Calculations on CdI2-type ZrTe$_2$ with r2SCAN+rVV10 yield an rms vibrational amplitude of zirconium along a single axis at T = 0 K of 0.042 Å and an rms vibrational amplitude of tellurium along a single axis at T = 0 K of 0.038 Å. With r2SCAN+rVV10, we obtain for MgZn$_2$Te$_3$ in Cc an rms vibrational amplitude of magnesium along a single axis at T = 0 K of 0.062 Å, an rms vibrational amplitude of zinc along a single axis at T = 0 K of 0.051 Å and an rms vibrational amplitude of tellurium along a single axis at T = 0 K of 0.041 Å. Calculations on ScTaO$_4$ in P2$_1$/c with r²SCAN yield an rms vibrational amplitude of scandium along a single axis at T = 0 K of 0.042 Å, an rms vibrational amplitude of tantalum along a single axis at T = 0 K of 0.028 Å and an rms vibrational amplitude of oxygen along a single axis at T = 0 K of 0.054 Å. Calculations on rutile IrO$_2$ with r²SCAN yield an rms vibrational amplitude of iridium along a single axis at T = 0 K of 0.023 Å and an rms vibrational amplitude of oxygen along a single axis at T = 0 K of 0.048 Å. With r²SCAN, we obtain for Ba$_2$Cu$_2$AlF$_{12}$ in P-1 an rms vibrational amplitude of barium along a single axis at T = 0 K of 0.040 Å, an rms vibrational amplitude of copper along a single axis at T = 0 K of 0.040 Å, an rms vibrational amplitude of aluminum along a single axis at T = 0 K of 0.045 Å and an rms vibrational amplitude of fluorine along a single axis at T = 0 K of 0.063 Å. Calculations on Sr$_3$Si$_2$P$_4$ in C2/c with r2SCAN+rVV10 yield an rms vibrational amplitude of strontium along a single axis at T = 0 K of 0.044 Å, an rms vibrational amplitude of silicon along a single axis at T = 0 K of 0.049 Å and an rms vibrational amplitude of phosphorus along a single axis at T = 0 K of 0.051 Å. Calculations on CaV(BO$_3$)$_2$ in P-1 with r2SCAN+U yield an rms vibrational amplitude of calcium along a single axis at T = 0 K of 0.049 Å, an rms vibrational amplitude of vanadium along a single axis at T = 0 K of 0.038 Å, an rms vibrational amplitude of boron along a single axis at T = 0 K of 0.052 Å and an rms vibrational amplitude of oxygen along a single axis at T = 0 K of 0.056 Å. With r2SCAN+rVV10, we obtain for defect chalcopyrite ZnIn$_2$Se$_4$ an rms vibrational amplitude of zinc along a single axis at T = 0 K of 0.050 Å, an rms vibrational amplitude of indium along a single axis at T = 0 K of 0.042 Å and an rms vibrational amplitude of selenium along a single axis at T = 0 K of 0.045 Å. With r2SCAN+U, we obtain for Mn$_3$Cr$_3$O$_8$ in C2/m an rms vibrational amplitude of manganese along a single axis at T = 0 K of 0.040 Å, an rms vibrational amplitude of chromium along a single axis at T = 0 K of 0.036 Å and an rms vibrational amplitude of oxygen along a single axis at T = 0 K of 0.052 Å. With r²SCAN, we obtain for Y(SeO$_4$)F in C2/m an rms vibrational amplitude of yttrium along a single axis at T = 0 K of 0.037 Å, an rms vibrational amplitude of selenium along a single axis at T = 0 K of 0.035 Å, an rms vibrational amplitude of oxygen along a single axis at T = 0 K of 0.065 Å and an rms vibrational amplitude of fluorine along a single axis at T = 0 K of 0.068 Å. With r²SCAN, we obtain for CdZnSi$_2$As$_4$ in I-4 an rms vibrational amplitude of cadmium along a single axis at T = 0 K of 0.044 Å, an rms vibrational amplitude of zinc along a single axis at T = 0 K of 0.049 Å, an rms vibrational amplitude of silicon along a single axis at T = 0 K of 0.048 Å and an rms vibrational amplitude of arsenic along a single axis at T = 0 K of 0.041 Å. Calculations on Mg$_3$HfZr$_2$N$_6$ in C2/m with r²SCAN yield an rms vibrational amplitude of magnesium along a single axis at T = 0 K of 0.052 Å, an rms vibrational amplitude of hafnium along a single axis at T = 0 K of 0.027 Å, an rms vibrational amplitude of zirconium along a single axis at T = 0 K of 0.032 Å and an rms vibrational amplitude of nitrogen along a single axis at T = 0 K of 0.051 Å. With r2SCAN+rVV10, we obtain for Ba$_4$BiSbO in I4mm an rms vibrational amplitude of barium along a single axis at T = 0 K of 0.043 Å, an rms vibrational amplitude of bismuth along a single axis at T = 0 K of 0.038 Å, an rms vibrational amplitude of antimony along a single axis at T = 0 K of 0.042 Å and an rms vibrational amplitude of oxygen along a single axis at T = 0 K of 0.068 Å. With r²SCAN, we obtain for Si$_5$O(PO$_4$)$_6$ in R-3 an rms vibrational amplitude of silicon along a single axis at T = 0 K of 0.040 Å, an rms vibrational amplitude of phosphorus along a single axis at T = 0 K of 0.037 Å and an rms vibrational amplitude of oxygen along a single axis at T = 0 K of 0.054 Å. With r²SCAN, we obtain for Tm$_2$O$_2$S in P-3m1 an rms vibrational amplitude of thulium along a single axis at T = 0 K of 0.029 Å, an rms vibrational amplitude of oxygen along a single axis at T = 0 K of 0.052 Å and an rms vibrational amplitude of sulfur along a single axis at T = 0 K of 0.047 Å. Calculations on Ba$_2$CaTe$_3$ in P-3m1 with r2SCAN+rVV10 yield an rms vibrational amplitude of barium along a single axis at T = 0 K of 0.041 Å, an rms vibrational amplitude of calcium along a single axis at T = 0 K of 0.057 Å and an rms vibrational amplitude of tellurium along a single axis at T = 0 K of 0.042 Å.